Calculated properties

- CuNaO₈S₂ in C2/m: r2SCAN distance to the next valence band of its spin 0.11 eV
- Ag₃F₂O in C2/m: r2SCAN distance to the next valence band of its spin 0.03 eV